Computed values

[r²SCAN] Cd5(BO3)3F (No. 8): heat of formation = -1.97 eV atom⁻¹
[r²SCAN+rVV10] KCoP (No. 129): mean atomic volume = 24.0 Å3/atom
[r²SCAN] Ca2MnGe2 (C2/m): largest atomic magnetic moment = 3.86 μB, saturation magnetization = 0.00 T, modulus of the electron spin polarization P(E_F) = 0.0 %, lowest energy among non-FM spin configurations, referenced to FM = -65 meV per magnetic atom
[HSE06+D3] NbBr4 (C2/m): net magnetization = 0.00 μ_B/atom
[HSE06] CaCdF4 (R-3m): calculated band gap = 6.11 eV
[the learned potential PET-MAD, at its own relaxed structure and not DFT's] Si2TeF6 (Pnn2): MLFF-relaxed volume = 20.08 Å3/atom, formation energy (MLIP relaxation, no DFT) = -2.777 eV atom⁻¹, energy above the convex hull after relaxation with a machine-learned potential alone = 53 meV atom⁻¹
[r²SCAN] MgNi2O3 (No. 139): calculated band gap = 2.56 eV
[r²SCAN+U] NiGaVO5 (C2/c): mean atomic volume = 11.7 Å3/atom
[r²SCAN] ScMn6GaSn5 (P-6m2): mean atomic volume = 18.2 Å3/atom
[r²SCAN+rVV10] NaMnBi (No. 129): heat of formation = -0.34 eV atom⁻¹
[r²SCAN] CaEu2H6 (No. 174): density = 5.05 g cm⁻³, decomposition energy (negative if stable) = 7 meV atom⁻¹, cohesive energy of the solid = 2.95 eV atom⁻¹
[r²SCAN] Fe2WSi (No. 156): largest atomic magnetic moment = 2.38 μB, saturation magnetization = 0.05 T, modulus of the electron spin polarization P(E_F) = 1 %, lowest energy among non-FM spin configurations, referenced to FM = -33 meV per magnetic atom
[r²SCAN] K2Be2O3 (No. 199): mean atomic volume = 15.2 Å3/atom
[PBE] Co5Pt13Sn2 (P4/mmm): net magnetization = 0.00 μ_B/atom
[HSE06] K4MnPd3F12 (P-1): mean atomic volume = 15.3 Å3/atom
[r²SCAN] CaMg9O10 (No. 47): density = 3.55 g cm⁻³, decomposition energy (negative if stable) = 48 meV atom⁻¹, cohesive energy of the solid = 5.24 eV atom⁻¹
[DD-r²SCANH with spin-orbit coupling] KLi3Te2 (No. 129): calculated band gap = 3.92 eV
[r²SCAN+U fit to orders] chromous fluoride (CrF2) (No. 14): magnon bandwidth from energy mapping = 12 meV, Curie-Weiss temperature from energy mapping = 47 K, spin stiffness D (fit to magnetic orderings) = 11 meV Å²
[r²SCAN+rVV10] KSn2Cl5 (I4/mcm): density = 3.50 g cm⁻³, decomposition energy (negative if stable) = -15 meV atom⁻¹, cohesive energy of the solid = 3.29 eV atom⁻¹
[r²SCAN] KNaV2O6 (No. 15): density = 2.91 g cm⁻³, decomposition energy (negative if stable) = -13 meV atom⁻¹, cohesive energy of the solid = 5.37 eV atom⁻¹
[r²SCAN] AcSbP (No. 129): net magnetization = 0.00 μ_B/atom
[PBE] KLiZrF6 (No. 163): density = 2.75 g cm⁻³, decomposition energy (negative if stable) = -5 meV atom⁻¹, cohesive energy of the solid = 5.16 eV atom⁻¹
[DD-r²SCANH with spin-orbit coupling] silver bismuth sulphide (AgBiS2) (No. 166): lowest direct band-to-band transition energy minus band gap in DD-r2SCANH = 0.76 eV
[r²SCAN+U] Ac2AlTiO6 (I4/mmm): lowest energy among non-FM spin configurations, referenced to FM = -10 meV per magnetic atom
[HSE06] GeSiF8 (No. 215): calculated smallest direct band-gap energy E_g,dir = 8.84 eV
[r²SCAN] Cs2Pd3Tl3Pb2 (No. 166): calculated band gap = 0.00 eV
[r²SCAN] SrAgSF (P4/nmm): density = 5.43 g cm⁻³, decomposition energy (negative if stable) = -16 meV atom⁻¹, cohesive energy of the solid = 4.39 eV atom⁻¹
[PBE] InCr5Te8 (No. 12): heat of formation = -0.18 eV atom⁻¹
[PBE] Y2Au2In (No. 127): density = 9.57 g cm⁻³, decomposition energy (negative if stable) = -13 meV atom⁻¹, cohesive energy of the solid = 4.19 eV atom⁻¹, N(E_F) = 0.69 per eV per atom
[TASK] ZnSc2O4 (Fd-3m): calculated difference between the minimum direct gap and the fundamental gap with the TASK functional = 0.00 eV
[r²SCAN+rVV10] Mn2SbI (No. 187): calculated smallest direct band-gap energy E_g,dir = 1.24 eV
[r²SCAN] BaCaSi (Pnma): density = 3.45 g cm⁻³, decomposition energy (negative if stable) = -39 meV atom⁻¹, cohesive energy of the solid = 3.47 eV atom⁻¹